At the r2SCAN+U level, Mg₂MnNb₂O₈ in C2/c, monoclinic shows a mean free path at which the normalized cumulative κ_ph reaches 0.5 at room temperature in r²SCAN+U BTE calculations of 27.4 nm and a four-phonon scattering fraction for heat-carrying modes at room temperature from the Boltzmann transport equation with r2SCAN+U of 6.0 %.